Calculated properties

When CoH3Zr(010) (Cmcm, no. 63) (20.6 Å film) is calculated with PBEsol, the height difference between the highest and lowest nuclei in the film is 19.50 Å and the shortest interatomic distance d_min is 1.550 Å.
When a S atom occupying a Br lattice site in AgBr2Na (R-3m, no. 166) (1 in 14) is calculated with HSE06, the calculated widest DOS gap near the Fermi level EF is 2.474 eV, the calculated highest occupied to lowest unoccupied eigenvalue gap is 0.726 eV, the net spin magnetisation per cell is 1 Bohr magnetons and the largest atomic spin magnetic moment is 0.295 Bohr magnetons.